First-principles data

Crystal	Case	Method	Remark	Result
cyclo[C(CH₃)CH₂CH₂CHCH]* on Rh(100)	-	RPBE//rev-vdW-DF2	the same calculation in rev-vdW-DF2 missed its lab check	ΔEf [CH₄(g)/H₂(g) reference] 6.11 eV
CHCC on the Al-precovered (15.6 atoms nm⁻²), Al/Ir-terminated IrAl(110) surface	1.02 nm² cell	RPBE//rev-vdW-DF2	the same calculation in rev-vdW-DF2 missed its lab check on clean surfaces; the surface itself rearranges	ΔEf [CH₄(g)/H₂(g) reference] 5.66 eV; ΔΔE_ads vs. clean surface (positive = weaker binding) -0.51 eV